Computed values

When the Cl–Sc complex (Cl_{C}–Sc_{Si}) in 4H-SiC (4H polytype, charge +1, spin 1/2, on the quasi-cubic site of C and the quasi-cubic site of Si, about Cs symmetry, nucleus: Cl with 3 Si at 2.24 to 2.53 Å and 1 Sc at 2.49 Å, part of the defect, 2.53 Å from the atom with the most spin) is calculated with DFT-HSE06 (remark: the isotropic part lacks core polarization; in a test radical the isotropic part was over 25% off the all-electron value), the ³⁵Cl HFC tensor principal component (smallest in magnitude) is 79.5 MHz, the intermediate-magnitude principal value of the ³⁵Cl hyperfine tensor is 80.0 MHz and the chlorine-35 hyperfine interaction principal value of greatest magnitude is 84.3 MHz.